DFT results

According to r2SCAN-D4/SMD//B3LYP-D4, the aqueous cleavage of the Si-O bond of Si(OSiH3)F2-OSiH3 (a cluster model of SiO2) by acid hydrolysis with H3O⁺ (4 further explicit waters, etchant at 1 mol/L, associative path) (remark: this method missed its lab check; probably too high, as the hydronium must stay beside the bond) has a ΔG(separated reactants → product complex) at 25 °C of 39.4 kJ mol⁻¹.
At the LC-ωPBE-D3(BJ)/SMD//B3LYP-D4 level, the wet chemical oxidation of the Ge-Si bond in SiGe (cluster model GeH2(SiH3)-SiH3) by aqueous H2O2 (6 further explicit waters, etchant at 1 mol/L, multistep oxidation) (remark: this method missed its lab check) shows a ΔG(separated reactants → product complex) at 25 °C of -387.1 kJ mol⁻¹.
According to r2SCAN-D4/SMD//B3LYP-D4, the attack of HF in water that breaks the Si-Si bond of Si(OH)3-Si(GeH3)3 (a model cluster for SiGe) (3 further explicit waters, etchant at 1 mol/L, associative path) (remark: this method missed its lab check) has a ΔG(separated reactants → product complex) at 25 °C of -94.4 kJ mol⁻¹.
At the ωB97M-V/SMD//B3LYP-D4 level, the aqueous cleavage, by acid hydrolysis with H3O⁺, of the Sn-O bond of Sn(OH)3-OSi(OH)3 in a cluster model of tin silicate (3 further explicit waters, etchant at 1 mol/L, hydrolysis) (remark: this method missed its lab check; includes the metal's uptake of water; the metal may hold too few waters; forms with a further bridge, which can be much lower, were left out) shows a ΔG(separated reactants → product complex) at 25 °C of -25.7 kJ mol⁻¹.